Calculated properties

HSE06 predicts that the (10-1) surface of Ca2CrSbO6 (P21/c) (ending in 2 O over O, from the bulk band edges) has a conduction band minimum below the vacuum level of 2.84 eV.